{"compound": "full-Heusler InNi2Sc", "system": "Nb dopant on a Sc site, 12.5% Nb doping", "method": "DFT-r2SCAN", "lattice parameter a [Å]": 6.213, "avg. dopant–NN distance (8 neighbors) [Å]": 2.601, "ΔV_atom/V_atom [%]": -0.381}
{"compound": "CoBaKH6", "space_group": "No. 216", "method": "DFT-PBEsol", "lattice parameter a [Å]": 7.734}
{"compound": "Zn2Sc2O5", "space_group": "No. 160", "system": "Y dopant on a Sc site (5-fold site), 1/8 substitution", "method": "DFT-r2SCAN", "lattice parameter a [Å]": 3.372, "c lattice constant [Å]": 34.16, "avg. dopant–NN distance (5 neighbors) [Å]": 2.130, "ΔV_atom/V_atom [%]": 2.123}
{"compound": "IrSr2", "space_group": "No. 225", "method": "DFT-r2SCAN", "lattice parameter a [Å]": 7.213, "volumetric mass density [g/cm3]": 6.505, "mean distance to the closest neighbouring atom [Å]": 3.123, "minimum nearest-neighbour distance [Å]": 3.123}
{"compound": "V2CrMn", "space_group": "P4/mmm", "system": "Sb substituting for Cr, 1 in 8", "method": "DFT-r2SCAN", "lattice parameter a [Å]": 4.099, "c lattice constant [Å]": 2.898, "avg. dopant–NN distance (8 neighbors) [Å]": 2.618, "ΔV_atom/V_atom [%]": 2.489}
{"compound": "Ru3WGe4", "space_group": "No. 146", "method": "DFT-r2SCAN", "lattice parameter a [Å]": 6.921, "c lattice constant [Å]": 8.435}
{"compound": "ordered Ta0.5Nb0.5C", "space_group": "No. 157", "method": "DFT-r2SCAN", "lattice parameter a [Å]": 5.306, "c lattice constant [Å]": 6.000}
{"compound": "ScIn6GaN8", "space_group": "C2/m", "method": "DFT-r2SCAN", "lattice parameter a [Å]": 21.28, "lattice parameter b [Å]": 3.242, "c lattice constant [Å]": 5.629}
{"compound": "orthorhombic BaSi2", "space_group": "No. 62", "system": "Cs dopant on a Ba site (11-fold site), 12.5% Cs doping", "method": "DFT-r2SCAN", "lattice parameter a [Å]": 9.060, "lattice parameter b [Å]": 6.818, "c lattice constant [Å]": 11.67, "avg. dopant–NN distance (11 neighbors) [Å]": 3.642, "ΔV_atom/V_atom [%]": 1.868}
{"compound": "Al3Ga4As7", "space_group": "No. 146", "method": "DFT-r2SCAN", "lattice parameter a [Å]": 10.61, "c lattice constant [Å]": 9.825}
{"compound": "CuBa2Si2O7", "space_group": "No. 113", "system": "N dopant on an O site (site 1 of 3), 1/28 substitution", "method": "DFT-r2SCAN", "lattice parameter a [Å]": 8.337, "c lattice constant [Å]": 5.303, "avg. dopant–NN distance (2 neighbors) [Å]": 1.725, "ΔV_atom/V_atom [%]": 0.543}
{"compound": "Ga2MoTa3C2", "space_group": "No. 156", "method": "DFT-r2SCAN", "lattice parameter a [Å]": 3.113, "c lattice constant [Å]": 13.31, "volumetric mass density [g/cm3]": 11.93, "mean distance to the closest neighbouring atom [Å]": 2.308, "minimum nearest-neighbour distance [Å]": 2.116}